At the HSE06 level, FrCdP (francium cadmium phosphide) (space group P4/nmm) shows a calculated VBM–CBM gap of 1.0 eV.
According to HSE06, CsTiPo2 (space group C2/c) has a calculated VBM–CBM gap of 1.8 eV.
According to r2SCAN, Rb2LiSn4 intermetallic (space group P-1) has a calculated VBM–CBM gap of 1.2 eV.
According to HSE06, Tl2PbS2 (thallium lead sulfide) (space group P-3m1) has a calculated VBM–CBM gap of 0.2 eV.